DFT results

Ru2I5Cl (Amm2) by r2SCAN+rVV10 => absorption cross section per unit volume of a small sphere in water from 400 to 700 nm 13 μm²/μm³, absorption cross section per unit volume of a small sphere in water from 700 to 1350 nm 2.0 μm²/μm³
Ba2GeS4 (Ama2) by r2SCAN+rVV10 => Ge-site Vzz 1.66 ×10²¹ V/m², germanium electric field gradient (EFG) asymmetry parameter 0.67, magnitude of e²qQ/h at the Ge site 7.84 MHz, Ge NQR frequency ν_NQR (highest line) 1.26 MHz